Within r²SCAN+rVV10, the etch step (*O)SiF3 + HF(g) + H2O(g) → *OH + H2O(g) + SiF4(g) (HF breaking the last Si-O back bond, with H2O as the proton's relay; once the site has reacted with 2 HF) on a-SiO2 with 4.1 OH/nm² (1.45 nm² cell, Si site starting with 1.56, 1.57 and 1.57 Å bonds to F and one 1.60 Å bond to O) (remark: not checked against measurements; one patch of a glass that a learned potential made; one site of one small amorphous model; the surface is metastable, as it has a lower form) is found to have a co-adsorption energy of both molecules before reaction (negative if bound) of -1.24 eV, a reaction energy (from the separated reactants to the separated products) of -0.21 eV, a reaction energy (from the separated reactants to the adsorbed products, before desorption) of -0.93 eV and a desorption energy of both gaseous products of 0.71 eV.
Within HSE06-D3(BJ)//r²SCAN+rVV10 with a CCSD(T) cluster correction, the etch step (*Si)3Si(CH3) + HF(g) + HF(g) → (*Si)2SiF(CH3) + *SiH + HF(g) (HF breaking the Si-Si back bond, with a second HF as the proton's relay) on CH3-Si(111) (every atop Si site bearing one CH3) (1.15 nm² surface cell) (remark: not checked against measurements) is found to have a co-adsorption energy of both molecules before reaction (negative if bound) of -0.41 eV, a reaction energy (from the separated reactants to the separated products) of 0.23 eV and a reaction energy (from the separated reactants to the adsorbed products, before desorption) of -0.02 eV.